Computed values

We ran PBE on a (100)-oriented film of molybdenum disilicide (MoSi2) (about 8 Å thick, with vanadium in place of the outermost molybdenum) and found that its magnetization M is 0.18 Bohr magnetons per atom.
When a (110)-oriented FeCo2Si surface (Fm-3m, No. 225) (7.8 Å thin film) is calculated with PBE, the magnetization M is 1.25 Bohr magnetons per atom.
In experiments on CoFe (Pm-3m), the saturation moment per atom is 2.4 μB (nearly complete atomic order). We ran PBE on B2 CoFe (Pm-3m, No. 221) and found that its magnetization M is 2.25 Bohr magnetons per atom.
When 1T-vanadium ditelluride (P-3m1, No. 164) is calculated with LDA, the magnetization M is 0.24 Bohr magnetons per atom.
When a (100)-oriented rutile vanadium dioxide surface (9.2 Å thin film) is calculated with LDA, the magnetization M is 0.33 Bohr magnetons per atom.
We ran PBEsol on IrCo2Ga3 (P4/mmm) and found that its magnetization M is 0.10 Bohr magnetons per atom.
In experiments on Fe0.5Ni0.5 (alloy, Fm-3m), the saturation moment per atom is 1.56 μB (single crystal, 300 K, disordered, volume magnetization). When L10 FeNi is calculated with LDA, the magnetization M is 1.51 Bohr magnetons per atom.
When Nb3Co3Ni5 (Cm) is calculated with LDA, the magnetization M is 0.00 Bohr magnetons per atom.